First-principles data

At the PBEsol level, rhombohedral CsSbS2 (R3m) (remark: without LO-TO splitting) shows a highest-frequency Γ mode without LO–TO splitting of 250 1/cm.
At the HSE06 level, AgAl4 (R-3m) shows a formation energy of -0.02 eV atom⁻¹.
According to LDA, rhombohedral Sc3As2 (R-3m) has a computed electronic band gap of 0.00 eV.
At the r²SCAN level, LuScV2O8 (I-4) (remark: doubtful) shows a harmonic mean of the directional hole effective masses of 1.982 m0.